DFT results

MnPt4Zn3 (I4/mmm, #139)
functional: r²SCAN, for its lowest face
surface energy: 1.53 J m-2
work function: 4.92 eV

CsNa5Te3 (Cmcm, #63)
functional: r²SCAN+rVV10, for its lowest face
surface energy: 0.27 J m-2
surface IP: 3.83 eV

1144-type CsSrFe4As4
functional: r²SCAN, for its lowest face
surface energy: 0.28 J m-2
work function: 0.76 eV

CuCrVS4 (Imma, #74)
functional: r²SCAN, for its lowest face
surface energy: 0.60 J m-2
work function: 5.60 eV

Nd4ZnTe3 (Cmmm, #65)
functional: r²SCAN+rVV10, for its lowest face
surface energy: 0.68 J m-2
work function: 3.20 eV

LaRu2Ge2 (I4/mmm, #139)
functional: r²SCAN, for its lowest face
surface energy: 1.15 J m-2
work function: 2.25 eV